DFT results

Task: estimate the EAM (force field) result for TaAgAl (space group Imma).
Answer: bulk modulus K 132 GPa

Task: estimate the DFT (PBEsol) result for monoclinic BaGeS2 (space group #6).
Answer: bulk modulus K 44 GPa

Task: estimate the DFT (PBEsol) result for tetragonal Y2SbO2 (space group #139).
Answer: bulk modulus K 80 GPa

Q: What does DFT (PBEsol) give for Ga4Al2BP7 (space group R3m)?
A: The bulk modulus K is 91 GPa.

Task: estimate the PET-OMat-S (machine-learned potential) result for trigonal Hf2CN4 (space group #164).
Answer: bulk modulus K 168 GPa

Q: What does PET-OMAD-S (machine-learned potential) give for rhombohedral Al2Ga3P4Sb (space group #160)?
A: The bulk modulus K is 72 GPa.

Q: What does DFT (PBEsol) give for tetragonal LiAuPtTi (space group #119)?
A: The bulk modulus K is 146 GPa.

Task: estimate the DFT (PBEsol) result for tetragonal Mo5Ta3 (space group #99).
Answer: bulk modulus K 255 GPa

Q: What does DFT (PBEsol) give for hexagonal Nb5MoN6 (space group #187)?
A: The bulk modulus K is 346 GPa.

Q: What does DFT (PBEsol) give for orthorhombic MoVSi2 (space group #25)?
A: The bulk modulus K is 195 GPa.

Task: estimate the DFT (PBEsol) result for Gd2Mn2Si5Ge (space group Amm2).
Answer: bulk modulus K 117 GPa

Q: What does DFT (PBEsol) give for tetragonal InAu3Zr4 (space group #123)?
A: The bulk modulus K is 132 GPa.

Task: estimate the rVV10 result for monoclinic ordered Al2Se1.5S1.5 (space group #8).
Answer: bulk modulus K 41 GPa

Task: estimate the BEEF-vdW result for tetragonal InScY2N4 (space group #123).
Answer: bulk modulus K 157 GPa

Task: estimate the MACE-MPA-0 (machine-learned potential) result for monoclinic CuLi5O4 (space group #12).
Answer: bulk modulus K 79 GPa

Q: What does r2SCAN meta-GGA give for monoclinic Au3AgPd6Sb2 (space group #8) (remark: doubtful: it relaxed to a cell whose proportions differ from the given one's by over 8%)?
A: The bulk modulus K is 139 GPa.